La4Mg3Ge (P4/mmm) / r²SCAN / elastic constant (C11): 64.5 GPa / elastic constant (C12): 31.9 GPa / elastic constant (C13): 29.2 GPa / elastic constant (C33): 47.0 GPa / elastic constant (C44): 24.5 GPa / elastic constant (C66): 34.7 GPa
LaAg(CO3)2 (C2/c) / r²SCAN (remark: elastically unstable) / elastic constant (C11): 115 GPa / elastic constant (C12): 64.3 GPa / elastic constant (C13): 29.5 GPa / elastic constant (C22): 49.0 GPa / elastic constant (C23): 20.6 GPa / elastic constant (C33): 129 GPa
ordered Sr0.5Ca0.5ZnF4 (I-4) / r²SCAN / elastic constant (C16): 13.6 GPa
NaC10NF14 (P-1) / r2SCAN+rVV10 / elastic constant (C11): 33.4 GPa / elastic constant (C12): 14.3 GPa / elastic constant (C13): 6.9 GPa / elastic constant (C22): 23.9 GPa / elastic constant (C23): 10.7 GPa / elastic constant (C33): 25.5 GPa
CaFe2B6 (Immm) / r²SCAN / elastic constant (C11): 433 GPa / elastic constant (C12): 105 GPa / elastic constant (C13): 68.8 GPa / elastic constant (C22): 302 GPa / elastic constant (C23): 145 GPa / elastic constant (C33): 477 GPa
La6Bi3Te2Se (C2/m) / r2SCAN+rVV10 / elastic constant (C44): 64.3 GPa / elastic constant (C55): 24.9 GPa / elastic constant (C66): 21.0 GPa / elastic constant (C15): 19.9 GPa / elastic constant (C25): -10.3 GPa / elastic constant (C35): -8.1 GPa
Sr3Ca5Mn5Ti3O24 (P1) / r2SCAN+U / elastic constant (C44): 104 GPa / elastic constant (C55): 118 GPa / elastic constant (C66): 119 GPa / elastic constant (C14): -9.4 GPa / elastic constant (C15): -4.9 GPa / elastic constant (C16): -3.4 GPa
Sc3NbCo4 (I4/mmm) / r²SCAN / elastic constant (C11): 224 GPa / elastic constant (C12): 82.1 GPa / elastic constant (C13): 70.3 GPa / elastic constant (C33): 229 GPa / elastic constant (C44): 70.7 GPa / elastic constant (C66): 80.3 GPa